Simulation summary

wurtzite-structure ZnO with 25% of its cation sites occupied by Ca, (0001) film biaxially strained by +2%, one Zn36Ca12O48 SQS, P reversal in 48 f.u., lowest path found, path unconstrained
functional: HSE06 on r²SCAN+rVV10 geometries
calculated band gap (at the transition state): 3.17 eV

Ti-substituted Pbca Hf0.25Zr0.75O2 (antipolar orthorhombic), Ti/(all cations) = 6.25%, stress-free, Zr23Hf7Ti2O64 SQS supercell, one configuration
functional: HSE06 on r²SCAN+rVV10 geometries
remark: not checked against measurements
calculated band gap (counting any defect levels): 4.66 eV

monoclinic (P21/c) Hf0.5Zr0.5O2 with Ho on 6.25% of the cation sites and compensating vacancies on 1.56% of the O sites, stress-free, one quasi-random Hf15Zr15Ho2O63 cell
functional: PBEsol
remark: not checked against measurements; 4f levels left out
calculated band gap (counting any defect levels): 3.68 eV

antipolar Pbca-ZrO2 with 12.5% of the host cations replaced by aluminum and 3.12% of the oxygen sites left vacant to compensate, coherent with the (111) plane of the polar phase at 0% biaxial strain, in its own most stable orientation, one SQS supercell (Zr28Al4O62)
functional: HSE06 on r²SCAN+rVV10 geometries
remark: not checked against measurements
calculated band gap (counting any defect levels): 5.06 eV

(Be, Ge)-codoped w-GaN with Be on 8.33% and Ge on 8.33% of cation sites, fully relaxed, one Ga40Be4Ge4N48 SQS, uniform switching through the layered hexagonal (P6_3/mmc) structure
functional: HSE06 on r²SCAN+rVV10 geometries
calculated band gap (at the transition state): 2.61 eV

layered hexagonal (held flat) AlN with Ca on 8.33% of the cation sites and Hf on 8.33% of the cation sites, clamped to the wurtzite phase's (0001) plane at +2% biaxial strain, one quasi-random Al40Ca4Hf4N48 cell
functional: HSE06 on r²SCAN+rVV10 geometries
remark: this method missed its lab check
calculated band gap (counting any defect levels): 2.94 eV

antipolar Pbca-HfO2 with 6.25% of the host cations replaced by scandium and 1.56% of the oxygen sites left vacant to compensate, coherent with the (001) plane of the polar phase at +1% biaxial strain, in its own most stable orientation, one SQS supercell (Hf30Sc2O63)
functional: HSE06 on r²SCAN+rVV10 geometries
remark: not checked against measurements
calculated band gap (counting any defect levels): 5.17 eV

tetragonal polymorph of ZrO2 (P42/nmc) with 3.12% of its cation sites taken by La and 3.12% by V, stress-free, Zr30LaVO64 SQS supercell, one configuration
functional: HSE06
remark: not checked against measurements
calculated band gap (counting any defect levels): 4.36 eV

polar orthorhombic (Pca21) ZrO2 with Ge on 6.25% of the cation sites and Sn on 6.25% of the cation sites, stress-free, one quasi-random Zr28Ge2Sn2O64 cell, uniform polarization reversal through the tetragonal structure
functional: HSE06 on r²SCAN+rVV10 geometries
calculated band gap (at the transition state): 5.26 eV

monolayer ZrSe2 on a polar monolayer of α-In2Se3-type Al2Se3, 1×1 on 1×1 cells, the polar layer strained to fit, the polar layer's dipole towards ZrSe2, which lies on its fourfold side
functional: r²SCAN+rVV10
remark: not checked against measurements; rough, as the gap is nearly or fully closed
calculated band gap: 0.01 eV

antipolar Pbca-Hf0.5Zr0.5O2 with 3.12% O-site vacancies that are not charge-compensated, coherent with the (111) plane of the polar phase at +2% biaxial strain, in its own most stable orientation, one SQS supercell (Hf16Zr16O62)
functional: LDA
remark: not checked against measurements
calculated band gap (counting any defect levels): 1.35 eV

polar Pca2₁ phase of Hf0.25Zr0.75O2 with 3.12 cat.% Ge, stress-free, Zr24Hf7GeO64 SQS supercell, one configuration
functional: HSE06 on r²SCAN+rVV10 geometries
remark: not checked against measurements
calculated band gap (counting any defect levels): 5.49 eV

180° wall with an (110) wall plane in the polar o-phase (Pca2_1) of ZrO2, a twin that exchanges a and b, by the operation (b,a,-c)
functional: HSE06 on r²SCAN+rVV10 geometries
remark: not checked against measurements
calculated band gap (of a single domain, on the supercell's k-mesh): 5.56 eV
calculated band gap (with the walls, on the supercell's k-mesh): 5.39 eV
valence band edge relative to a single domain's: 0.13 eV
conduction band edge relative to a single domain's: -0.04 eV

SnS-type Sn2SeTe monolayer, SnSe side up and SnTe side down, polar input structure, geometry optimized
functional: LDA
remark: not checked against measurements
calculated band gap: 0.46 eV

bilayer of GaSe-type Ga2SSe (S-Ga-Ga-Se from the bottom) on H-MoTe2 in AbA CbbC stacking, stacking order: bottom → top, anions: uppercase, in-plane lattices: strained to match
functional: LDA
remark: not checked against measurements
calculated band gap: 1.05 eV

monoclinic (P21/c) Hf0.5Zr0.5O2 with La on 9.38% of the cation sites and V on 9.38% of the cation sites, stress-free, one quasi-random Hf13Zr13La3V3O64 cell
functional: PBEsol
remark: not checked against measurements
calculated band gap (counting any defect levels): 2.07 eV

cubic rocksalt (B1) AlN with boron and lutetium substituting 16.7% and 16.7% of the cations, respectively, stress-free, Al32B8Lu8N48 SQS supercell, one configuration
functional: r²SCAN+rVV10
remark: the same calculation in HSE06 missed its lab check
calculated band gap (counting any defect levels): 2.89 eV

(Na, B)-codoped w-ZnO with Na on 16.7% and B on 16.7% of cation sites, stress-free, Zn32Na8B8O48 SQS supercell, one configuration
functional: HSE06
remark: this method missed its lab check
calculated band gap (counting any defect levels): 2.46 eV

polar orthorhombic (Pca21) HfO2 with Ca on 6.25% of the cation sites and W on 6.25% of the cation sites, stress-free, one quasi-random Hf28Ca2W2O64 cell
functional: HSE06 on r²SCAN+rVV10 geometries
remark: not checked against measurements
calculated band gap (counting any defect levels): 3.94 eV

a bilayer of SnSSe (S-Sn-Se from the bottom) on PtSe2 in AbC AcB stacking, sites lettered from the bottom, anions in capitals, strained to a common lattice
functional: HSE06 on r²SCAN+rVV10 geometries
remark: not checked against measurements
calculated band gap: 0.86 eV

parallel bilayer of H-WTe2 on HfS2 in AbC AbA stacking, stacking order: bottom → top, anions: uppercase, in-plane lattices: strained to match
functional: HSE06 on r²SCAN+rVV10 geometries
remark: not checked against measurements; rough, as the gap is nearly or fully closed
calculated band gap: 0.13 eV

polar Pca2₁ phase of Hf0.25Zr0.75O2 with 3.12 cat.% Ti, stress-free, one SQS (Zr24Hf7TiO64), homogeneous switching, polar layers become spacers and spacers become polar
functional: HSE06 on r²SCAN+rVV10 geometries
remark: another path to the same state is lower
calculated band gap (at the transition state): 5.21 eV

polar orthorhombic (Pca21) HfO2 with Y on 12.5% of the cation sites and compensating vacancies on 3.12% of the O sites, coherent with the (111) plane of the polar phase at 0% biaxial strain, in its own most stable orientation, one SQS supercell (Hf28Y4O62)
functional: PBEsol
remark: not checked against measurements
calculated band gap (counting any defect levels): 3.83 eV

wurtzite ZnO with Li on 25% of the cation sites and In on 25% of the cation sites, stress-free, one quasi-random Zn24Li12In12O48 cell
functional: HSE06 on r²SCAN+rVV10 geometries
remark: this method missed its lab check
calculated band gap (counting any defect levels): 2.01 eV

bilayer of α-In2Se3-type Ga2Te3 (fourfold side down) on α-In2Se3-type Ga2Te3 (fourfold side up) in AcBbA CbBaC stacking, atomic planes listed from the bottom, A/B/C for anions and a/b/c for cations
functional: r²SCAN+rVV10
remark: not checked against measurements; a layer's own planes slip at some shifts, so it may keep its form only by symmetry
calculated band gap: 0.33 eV

(La, V) co-doped TiO2 in the α-PbO2 structure (1 La and 1 V on Ti sites per 16 f.u.), most stable of the configurations tested, unstressed, P1 space group
functional: HSE06 on r²SCAN+rVV10 geometries
remark: not checked against measurements; the α-PbO2-type cell is partly reconstructed; the α-PbO2-type cell's phonons weren't tested
calculated band gap: 3.46 eV

polar o-phase Hf0.5Zr0.5O2 (Pca21, No. 29) with anion-site fractions of 1.56% N and 1.56% F, stress-free, single Hf16Zr16O62NF special quasirandom structure, collective polarization reversal through the Pbcm intermediate with oxygen crossing the cation planes
functional: HSE06 on r²SCAN+rVV10 geometries
calculated band gap (at the transition state): 5.25 eV

(Li, Nb) co-doped layered hexagonal GaN with 16.7% Li and 16.7% Nb on the cation sites, layers held flat, stress-free, Ga32Li8Nb8N48 SQS supercell, one configuration
functional: HSE06 on r²SCAN+rVV10 geometries
remark: this method missed its lab check; a structure has almost no gap, so the k-mesh may be too coarse
calculated band gap (counting any defect levels): 0.45 eV

antipolar orthorhombic (Pbca) Hf0.5Zr0.5O2 with Al on 6.25% of the cation sites and Ta on 6.25% of the cation sites, clamped to the polar phase's (001) plane at -2% biaxial strain, in its own lowest orientation, one quasi-random Hf14Zr14Al2Ta2O64 cell
functional: r²SCAN+rVV10
remark: not checked against measurements
calculated band gap (counting any defect levels): 4.06 eV

w-Zn0.67Mg0.33O with 4.17% Sn and 4.17% compensating vacancies on the cation sublattice, stress-free, Zn28Mg16Sn2O48 SQS supercell, one configuration
functional: HSE06 on r²SCAN+rVV10 geometries
remark: this method missed its lab check
calculated band gap (counting any defect levels): 3.00 eV

polar orthorhombic (Pca21) HfO2 with Mg on 3.12% of the cation sites and Mo on 3.12% of the cation sites, stress-free, one quasi-random Hf30MgMoO64 cell, lowest unconstrained path found for polarization reversal in 32 formula units
functional: HSE06 on r²SCAN+rVV10 geometries
calculated band gap (at the transition state): 3.56 eV

non-polar orthorhombic (Pbcn) HfO2 with Sn on 6.25% of the cation sites, clamped to the polar phase's (001) plane at +2% biaxial strain, in its own lowest orientation, one quasi-random Hf30Sn2O64 cell
functional: HSE06 on r²SCAN+rVV10 geometries
remark: not checked against measurements
calculated band gap (counting any defect levels): 5.51 eV